DFT results

Compound & Symmetry & Case & Method & Remark & Result \\
\hline
c-indium oxide & - & Mg at the In position next to an O vacancy defect, charge +1, on the In site with 6 O at 2.13 to 2.23 Å & DFT (r2SCAN) & - & Bader atomic charge at a single In site (distance to defect centre: 4.0 Å) 1.92 e; Bader atomic charge at a single In site (distance to defect centre: 4.1 Å) 1.93 e; Bader atomic charge at a single In site (distance to defect centre: 4.2 Å) 1.94 e; Bader atomic charge at a single O site (distance to defect centre: 5.2 Å) -1.28 e \\
InGaZnO4 & P2/m & interstitial Zn, Ga and Zn ordered in rows, charge +2, on the In site with 6 O at 2.17 to 2.23 Å & DFT (r2SCAN) & metastable, as the same atoms form a lower defect & Bader atomic charge at a single In site (distance to defect centre: 1.2 Å) 1.78 e; Bader atomic charge at a single Zn site (distance to defect centre: 1.3 Å) 1.19 e; average Bader charge of 2 O atoms 2.1 Å from the defect center -1.27 e; Bader atomic charge at a single O site (distance to defect centre: 2.3 Å) -1.28 e; average Bader charge of 2 O atoms 2.4 Å from the defect center -1.25 e; Bader atomic charge at a single O site (distance to defect centre: 2.5 Å) -1.27 e \\
In on free-standing divacancy graphene & - & where it lands & r2SCAN+rVV10 & - & Bader effective charge of In, positive for electron loss 0.69 e; Hirshfeld atomic spin moment, In 0.00 Bohr magnetons; total magnetic moment 0 Bohr magnetons; shortest In-C distance 2.76 Å \\
orthorhombic nickel monosilicide (NiSi) & Pnma & In at the Si position & DFT (r2SCAN) & - & QTAIM atomic charge q(In) 0.59 e; atomic magnetic moment of indium 0.0 Bohr magnetons; defect relaxation volume 9.0 Å^3; minimum In-Ni distance 2.47 Å; minimum In-Si distance 2.77 Å \\
cubic silicon (Si) & Fd-3m & cleavage fracture on a (100) plane decorated with In_Si substitutional defects, 1.69 In per nm² or 1 per 4 primitive cells of the plane, neutral cell, cut between atomic planes 1.36 Å apart, with In in the crystal before cleaving & DFT (r2SCAN) & - & QTAIM atomic charge q(In) 0.26 e; minimum In-Si distance 2.543 Å; elongation along the sheet normal 0.17 Å \\
CuAu-I ordered In$_{0.5}$Ga$_{0.5}$As & P-4m2 & Sb at the Ga position, In and Ga in alternate (001) planes (the real alloy is mostly random), charge +2, atom: In with 4 As at 2.61 to 2.67 Å, 4.2 Å from the defect & DFT (r2SCAN) & - & ground-state Bader charge of In 0.71 e; Δq$_{Bader}$(In) relative to the pristine bulk 0.00 e \\
isolated In atom on defective free-standing ML 1H-WSe$_2$ (one V_Se, upper Se sublayer) & - & where it lands from below & r2SCAN+rVV10 & - & Bader effective charge of In, positive for electron loss 0.66 e; Hirshfeld atomic spin moment, In 0.01 Bohr magnetons; total magnetic moment 1 Bohr magnetons; shortest In-Se distance 2.94 Å \\
individual In atom on a free-standing 1H-MoSe$_2$ membrane with a single-atom Mo vacancy & - & where it lands & r2SCAN+rVV10 & - & Bader effective charge of In, positive for electron loss 1.18 e; Hirshfeld atomic spin moment, In 0.08 Bohr magnetons; total magnetic moment 3 Bohr magnetons; shortest In-Se distance 2.69 Å \\
zinc-blende indium phosphide & F-43m & P antisite on the In site, charge +2, atom: In with 4 P at 2.54 to 2.68 Å, 4.1 Å from the defect & DFT (r2SCAN) & - & ground-state Bader charge of In 0.82 e; Δq$_{Bader}$(In) relative to the pristine bulk 0.00 e \\
interstitially incorporated In in amorphous TaN & - & relaxed from the largest voids, mean over sites & DFT (r2SCAN) & a learned potential made the glass & In Bader charge in the transition state for the lowest-barrier migration hop 0.34 e; Bader volume of In at the transition state of the easiest hop 19.1 Å^3; magnetic moment of In at the saddle point of the lowest-barrier hop 0.0 Bohr magnetons; first-neighbor distance of In at the saddle of the hop with the lowest activation energy 2.18 Å \\
one In atom on free-standing monolayer h-BN with a four-atom hole (one N and its three neighbours) whose 6 rim atoms are replaced by O & - & where it lands & r2SCAN+rVV10 & - & Bader effective charge of In, positive for electron loss 0.11 e; Hirshfeld atomic spin moment, In 0.76 Bohr magnetons; total magnetic moment 1 Bohr magnetons; shortest In-O distance 3.09 Å; shortest In-B distance 3.26 Å \\
single In interstitial in amorphous SiO$_2$ containing one OH group for every six Si atoms & - & charge +2, mean over cells' lowest sites & DFT (r2SCAN) & the glass is a bond-switching model & Bader effective charge of In, positive for electron loss 1.51 e; total magnetic moment 1 Bohr magnetons \\
In single atom on pristine 2D hexagonal bilayer SiO$_2$, free-standing & - & where it lands & r2SCAN+rVV10 & - & Bader effective charge of In, positive for electron loss 0.09 e; Hirshfeld atomic spin moment, In 0.83 Bohr magnetons; total magnetic moment 1 Bohr magnetons; shortest In-O distance 3.17 Å; shortest In-Si distance 3.76 Å \\
In-for-Ti substitution in amorphous Ti$_{42}$C$_{17}$N$_{41}$ & - & mean over sites & DFT (r2SCAN) & a learned potential made the glass & Bader effective charge of In, positive for electron loss 1.46 e; V$_{Bader}$(In) 12.9 Å^3; local moment on the In atom 0.0 Bohr magnetons; nearest-neighbour distance from In 2.11 Å \\
wurtzite zinc oxide & P6$_3$mc & In at the Zn position next to Mg at the Zn position, charge +1, atom: In with 4 O at 2.06 to 2.07 Å, part of the defect & DFT (r2SCAN) & - & ground-state Bader charge of In 1.80 e \\
In-for-Ta substitution in amorphous Ta$_2$N & - & mean over sites & DFT (r2SCAN) & a learned potential made the glass & Bader effective charge of In, positive for electron loss 0.19 e; V$_{Bader}$(In) 18.2 Å^3; local moment on the In atom 0.0 Bohr magnetons; nearest-neighbour distance from In 2.42 Å \\